{"formula": "glassy InGaZnO4", "case": "O atom (neighbours Ga at 1.86 Å (which has 4 O), Ga at 1.92 Å (5 O), Zn at 2.20 Å (5 O), In at 2.22 Å (6 O)), sample 3, generated by quenching, no defect introduced", "xc": "r2SCAN ΔSCF", "remark": "not checked against measurements; a learned potential made the glass", "O 1s BE shift vs. mean O BE of the defect-free film [eV]": 0.37}